amorphous HfO<sub>2</sub> with 6.7 OH/nm², reaction O-H* + Ru(EtCp)2 → O-Ru(EtCp)* + EtCpH (Ru(EtCp)2 = bis(ethylcyclopentadienyl)ruthenium) at a full inhibitor layer of acetic acid (bound by AcOH + OH* → C2H3O2* + H2O; 6.7 per nm²), less one molecule per cell,, 1.19 nm² cell
functional: HSE06-D3(BJ)//r²SCAN+rVV10
remark: not checked against measurements; a surface atom is drawn up, over an unknown barrier; one patch of a glass that a learned potential made; other bonds change too
energy of the adsorbed products relative to the separated reactants: 1.66 eV
reaction energy from the separated reactants to the separated products: 2.65 eV

formation of Mo(NH<sub>3</sub>)* and C<sub>6</sub>H<sub>6</sub>* from Mo(C<sub>6</sub>H<sub>6</sub>)(NH<sub>3</sub>)* on the Mo/N-terminated (001) facet of β-phase Mo<sub>2</sub>N
functional: RPBE//rev-vdW-DF2
remark: close to its periodic image, so may depend on the cell's size
activation energy from the adsorbed reactant: 0.58 eV

Ga<sub>2</sub>O<sub>3</sub> (amorphous), O atom (bonded to 3 Ga; to 4 Ga without the defect; 1.92 Å from the defect) at an O vacancy (charge 0; the missing O was bonded to 3 Ga; nearest metals Ga at 1.2 Å, Ga at 1.9 Å, Ga at 2.5 Å, Ga at 3.3 Å and Ga at 3.4 Å)
functional: r2SCAN meta-GGA
remark: such values missed their lab check; a learned potential made the glass; includes a lasting rearrangement of the glass
¹⁷O quadrupolar coupling constant C_Q: 5.36 MHz
EFG asymmetry parameter η: 0.47

hydrogenated amorphous silicon-carbon alloy (a-SiC:H) with 42 at.% H (model composition Si<sub>40</sub>C<sub>44</sub>H<sub>60</sub>), reaction Si-CH3 + H2 → Si-H + CH4 of one molecule with one Si-CH3 bond, at one 1.88 Å bond picked as typical, with the attacked Si bonded to 4 C, and the leaving C to 3 H and 1 Si at angles of 106°, 108° and 120° to the bond
functional: r²SCAN+rVV10
remark: this method missed its lab check on reaction energies; the glass is a bond-switching model
reaction energy ΔE (from the isolated molecule and bare glass, byproduct released as gas, negative if favorable): -0.25 eV

amorphous Si<sub>3</sub>N<sub>4</sub> with surface densities of 4.3 NH<sub>2</sub> and 4.3 NH per nm², reaction C4H11N* → C4H8 + H2N* + H* at a full inhibitor layer of butylamine (bound by BuNH2 → C4H11N*; 1.7 per nm²), 1.16 nm² cell
functional: rev-vdW-DF2//r²SCAN+rVV10
remark: r2SCAN+rVV10 missed its lab check on layers' densities and losses; its edge-sharing tetrahedra may be unusually reactive; one patch of a glass that a learned potential made; other bonds change too; the slab has a lower form
largest local barrier along the path, from an on-path minimum: 1.54 eV
energy cost of desorbing the volatile by-product: 0.44 eV

reaction Ti(N(CH3)2)2(NH2)* → Ti(N(CH3)2)(NH2)* + N(CH3)2* on N/Ti-terminated TiN(100)
functional: rev-vdW-DF2
remark: this method missed its lab check
activation energy from the adsorbed reactant: 1.46 eV

H interstitial in amorphous In-Ga-Zn-O (In:Ga:Zn = 2:3:1), 174-atom sample no. 3
functional: HSE06 (relaxed in HSE06) + transition-state theory with r²SCAN prefactors
remark: a learned potential made the glass; the activation energy is too high, to judge by measurements
activation energy of the defect's diffusivity at charge +1, 100 to 400 °C: 1.12 eV
log10 of the diffusion prefactor in cm²/s (charge +1, 100 to 400 °C): -1.9

clean Ru(0001) surface, Cl atom (in ClMoO; bonded to Mo) of reacted MoOCl4 (split into ClMoO (on Ru) and 3 × Cl (on Ru)), coverage 0.99 per nm²
functional: RPBE ΔSCF on r²SCAN+rVV10 geometries
remark: not checked against measurements; other products may be lower
ΔE<sub>B</sub>(Cl 2p3/2) relative to Mo-bonded Cl in MoOCl<sub>4</sub> gas with the surface's pre-adsorption work function added: -2.50 eV